Simulation summary

With r2SCAN, we obtain for HfO2:Al,Nb (3.12 and 3.12 cat%, respectively) in the monoclinic P21/c phase (stress-free, one quasi-random Hf30AlNbO64 cell) (remark: not checked against measurements) a smallest pseudocubic lattice constant of 5.100 Å, an intermediate edge length of the pseudocubic cell of 5.154 Å and a longest pseudocubic axis of 5.296 Å. Calculations on Al:HfO2, tetragonal P42/nmc, 6.25% cation-site substitution with 1.56% compensating and 1.56% additional uncompensated O-site vacancies (stress-free, one quasi-random Hf30Al2O62 cell) with LDA (remark: not checked against measurements; the tetragonal cell is distorted, and is tetragonal only on average) yield a smallest pseudocubic lattice constant of 5.001 Å, an intermediate edge length of the pseudocubic cell of 5.004 Å and a longest pseudocubic axis of 5.092 Å. With PBEsol, we obtain for HfO2 in the monoclinic P21/c phase, Nb substituting on 12.5% of cation sites and N on 6.25% of anion sites (stress-free, one quasi-random Hf28Nb4O60N4 cell) (remark: not checked against measurements) a smallest pseudocubic lattice constant of 5.079 Å, an intermediate edge length of the pseudocubic cell of 5.155 Å and a longest pseudocubic axis of 5.267 Å. With r2SCAN+rVV10, we obtain for Al-doped m-ZrO2 (P21/c), 6.25 cat% Al, with 1.56% compensating O vacancies (clamped to the polar phase's (001) plane at +3% biaxial strain, in its own lowest orientation, one quasi-random Zr30Al2O63 cell) (remark: not checked against measurements) a smallest pseudocubic lattice constant of 5.102 Å, an intermediate edge length of the pseudocubic cell of 5.195 Å and a longest pseudocubic axis of 5.414 Å. With r2SCAN, we obtain for Si-doped tetragonal HfO2 (P42/nmc) with 3.12% of the cation sites substituted (stress-free, one quasi-random Hf31SiO64 cell) (remark: not checked against measurements; the tetragonal cell has distorted in this method) a smallest pseudocubic lattice constant of 5.059 Å, an intermediate edge length of the pseudocubic cell of 5.093 Å and a longest pseudocubic axis of 5.247 Å. With LDA, we obtain for antipolar orthorhombic (Pbca) HfO2 with Y on 18.8% of the cation sites and compensating vacancies on 4.69% of the O sites (stress-free, one quasi-random Hf26Y6O61 cell) (remark: a more distorted form of the stress-free antipolar phase is lower) a smallest pseudocubic lattice constant of 5.026 Å, an intermediate edge length of the pseudocubic cell of 5.072 Å and a longest pseudocubic axis of 5.192 Å. With LDA, we obtain for monoclinic (P21/c) Hf0.5Zr0.5O2 with La on 6.25% of the cation sites and compensating vacancies on 1.56% of the O sites (clamped to the polar phase's (111) plane at +3% biaxial strain, in its own lowest orientation, one quasi-random Hf15Zr15La2O63 cell) (remark: not checked against measurements) a smallest pseudocubic lattice constant of 4.968 Å, an intermediate edge length of the pseudocubic cell of 5.120 Å and a longest pseudocubic axis of 5.322 Å. With LDA, we obtain for gadolinium-doped ZrO2 in the polar Pca2_1 phase, Gd on 6.25% of cation sites with compensating V_O on 1.56% of O sites (clamped to the polar phase's (001) plane at -3% biaxial strain, in its own lowest orientation, one quasi-random Zr30Gd2O63 cell) (remark: not checked against measurements) a smallest pseudocubic lattice constant of 4.891 Å, an intermediate edge length of the pseudocubic cell of 5.059 Å and a longest pseudocubic axis of 5.294 Å. Calculations on Y-doped m-Hf0.5Zr0.5O2 (P21/c), 6.25 cat% Y, with 1.56% compensating O vacancies (clamped to the polar phase's (111) plane at 0% biaxial strain, in its own lowest orientation, one quasi-random Hf15Zr15Y2O63 cell) with r2SCAN+rVV10 (remark: not checked against measurements; the monoclinic phase is strongly distorted) yield a smallest pseudocubic lattice constant of 5.100 Å, an intermediate edge length of the pseudocubic cell of 5.183 Å and a longest pseudocubic axis of 5.368 Å. With LDA, we obtain for tetragonal (P42/nmc) ZrO2 with La on 3.12% of the cation sites and Cl on 1.56% of the anion sites (stress-free, one quasi-random Zr31LaO63Cl cell) (remark: not checked against measurements; the tetragonal cell is distorted, and is tetragonal only on average) a smallest pseudocubic lattice constant of 5.074 Å, an intermediate edge length of the pseudocubic cell of 5.085 Å and a longest pseudocubic axis of 5.166 Å. Calculations on tetragonal ZrO2 (P42/nmc) whose cation sites are 3.12% Y and 3.12% Ga and whose O sites are 1.56% vacant for charge compensation (stress-free, one quasi-random Zr30YGaO63 cell) with r2SCAN+rVV10 (remark: not checked against measurements) yield a smallest pseudocubic lattice constant of 5.085 Å, an intermediate edge length of the pseudocubic cell of 5.089 Å and a longest pseudocubic axis of 5.186 Å. Calculations on ZrO2:La,Ce (P21/c monoclinic), La on 12.5% and Ce on 6.25% of cation sites, compensating vacancies on 3.12% of O sites (stress-free, one quasi-random Zr26La4Ce2O62 cell) with HSE06 (remark: not checked against measurements) yield a smallest pseudocubic lattice constant of 5.243 Å, an intermediate edge length of the pseudocubic cell of 5.275 Å and a longest pseudocubic axis of 5.382 Å. With r2SCAN, we obtain for titanium-doped HfO2 in the polar Pca2_1 phase, Ti on 6.25% of cation sites (clamped to the polar phase's (111) plane at 0% biaxial strain, in its own lowest orientation, one quasi-random Hf30Ti2O64 cell) (remark: not checked against measurements) a smallest pseudocubic lattice constant of 5.009 Å, an intermediate edge length of the pseudocubic cell of 5.043 Å and a longest pseudocubic axis of 5.244 Å. With r2SCAN, we obtain for antipolar Pbca HfO2 with a cation-site Ca fraction of 3.12% and O-site vacancy fractions of 1.56% compensating plus 1.56% uncompensated (stress-free, one quasi-random Hf31CaO62 cell) (remark: not checked against measurements) a smallest pseudocubic lattice constant of 5.007 Å, an intermediate edge length of the pseudocubic cell of 5.076 Å and a longest pseudocubic axis of 5.230 Å. With LDA, we obtain for antipolar orthorhombic (Pbca) ZrO2 with Ce on 6.25% of the cation sites (clamped to the polar phase's (001) plane at -2% biaxial strain, in its own lowest orientation, one quasi-random Zr30Ce2O64 cell) (remark: not checked against measurements) a smallest pseudocubic lattice constant of 4.942 Å, an intermediate edge length of the pseudocubic cell of 5.124 Å and a longest pseudocubic axis of 5.235 Å. Calculations on antipolar orthorhombic (Pbca) HfO2 with In on 3.12% of the cation sites and Nb on 3.12% of the cation sites (stress-free, one quasi-random Hf30InNbO64 cell) with LDA (remark: not checked against measurements) yield a smallest pseudocubic lattice constant of 4.948 Å, an intermediate edge length of the pseudocubic cell of 5.002 Å and a longest pseudocubic axis of 5.176 Å.